## Cd2AlAsS2 [R3m]
r2SCAN+rVV10 results
volume per atom: 24.1 Å³/atom

## LaGaTe3 [P-1]
r2SCAN+rVV10 results
volume per atom: 35.0 Å³/atom

## BaSrVWO6 [R-3m]
HSE06 results
magnetic moment: 0.00 μB per atom

## InSn2As [Pmmn], (110) facet
r2SCAN+rVV10 results
surface energy: 0.74 J/m2

## AuNbSe4 [P-1]
r2SCAN+rVV10 results
formation energy: -0.46 eV atom⁻¹

## Mn2HTeBr [C2]
HSE06 results
theoretical band gap E_g: 2.38 eV

## ferric titanate (Fe2TiO5) [Cc]
HSE06 results
magnetic moment: 0.00 μB per atom

## BaCo2GeO6 [C2/m]
r2SCAN+U results
magnetic moment: 0.00 μB per atom

## VMn3Al2C2 [P6_3/mmc]
r²SCAN results
calculated density: 5.29 g cm⁻³
formation energy with respect to competing phases: 69 meV atom⁻¹
energy of cohesion: 4.86 eV atom⁻¹
N(E_F): 0.34 per eV per atom

## V4C [I4_1/amd]
r²SCAN results
volume per atom: 11.8 Å³/atom

## FePdTe2 [Pc]
r²SCAN results
volume per atom: 25.6 Å³/atom

## NaIn3 [C2/m]
r²SCAN results
volume per atom: 28.8 Å³/atom

## boron arsenate (BAsO4) [Cc]
r2SCAN+rVV10 results
formation energy: -1.85 eV atom⁻¹

## TiGeO2 [Pmmn]
r2SCAN+U results
remark: the magnetic order is undecided
magnetic moment: 0.00 μB per atom

## Sr2IrO5 [Pnma], (001) surface
r²SCAN results
surface energy: 0.68 J/m2

## TaMo2N5 [Pca2_1]
r²SCAN results
magnetic moment: 0.00 μB per atom

## CaRuO5 [P2_1/c]
r²SCAN results
theoretical band gap E_g: 0.29 eV

## ScVAsSe2 [P21/m]
r2SCAN+rVV10 results
theoretical band gap E_g: 0.00 eV

## sulvanite-type Cu3TaSe4 [P-43m], (100) surface
r2SCAN+rVV10 results
E_vac − E_VBM: 4.71 eV

## LiAlB4C4 [P21/c]
HSE06 results
theoretical minimum direct band gap: 2.23 eV

## ScSnSbS5 [C2/m]
r2SCAN+rVV10 results
formation energy with respect to competing phases: 35 meV atom⁻¹

## LaYCo4B4 [P4/mmm]
r²SCAN results
formation energy: -0.48 eV atom⁻¹

## Sn3O2(TeO3) [Cmc2_1]
r2SCAN+rVV10 results
magnetic moment: 0.00 μB per atom

## LaYSiS5 [Pmc2_1]
r2SCAN+rVV10 results
calculated density: 4.32 g cm⁻³
formation energy with respect to competing phases: 128 meV atom⁻¹
energy of cohesion: 5.34 eV atom⁻¹

## NiAs-type magnesium telluride, (10-11) facet
r2SCAN+rVV10 results
surface energy: 0.57 J/m2

## indium (In) [Cmcm], spin polarisation off
r²SCAN results
calculated density: 7.15 g cm⁻³
energy of cohesion: 2.41 eV atom⁻¹
N(E_F): 0.421 per eV per atom
observed: In (I4/mmm): cohesive energy 243.3 kJ/mol (sublimation enthalpy at 298 K); In (face-centered tetragonal, I4/mmm): density 7.28 g/cm³ (293 K)

## Ti13Ga3B20 [P-6m2], (0001) facet
r²SCAN results
surface energy: 2.26 J/m2

## Ag2ZnPtO4 [P2/m], spin polarisation off
r²SCAN results
formation energy: -0.76 eV atom⁻¹

## pyrochlore calcium pyroantimonate
DD-r2SCANH with spin-orbit coupling results
E_g^dir − E_g (DD-r2SCANH): 0.00 eV

## PdB [C2/m]
r²SCAN results
formation energy: 0.02 eV atom⁻¹

## NiPd2 [Pnma]
r²SCAN results
largest site-resolved magnetic moment: 1.15 Bohr magnetons
magnetization: 0.46 T
magnitude of the spin polarisation of the Fermi-level density of states: 63 %
energy of the lowest non-ferromagnetic order relative to the ferromagnetic state: 35 meV per magnetic atom

## NaSrAuHgAs2 [P3m1]
r2SCAN+rVV10 results
calculated density: 7.89 g cm⁻³
formation energy with respect to competing phases: 30 meV atom⁻¹
energy of cohesion: 2.96 eV atom⁻¹
N(E_F): 0.06 per eV per atom